Simulation summary

D022 tantalum trialuminide, T = 600 K by r2SCAN (remark: metallic, and in good metals electrons carry most of the heat; by r2SCAN, their part is 30 W/(m K) at 300 K; the lattice part leaves out scattering by electrons, so may be too high) → lattice heat conductivity 11 W/m-K, isotope-pure lattice thermal conductivity (LTC) 11 W/m-K, lattice thermal conductivity of a polycrystal with 100 nm grains 8.4 W/m-K, lattice thermal diffusivity 4.3 mm²/s, CV per unit volume 2.56 MJ/(m³ K), specific-heat-weighted anharmonic phonon linewidth in percent of frequency 1.6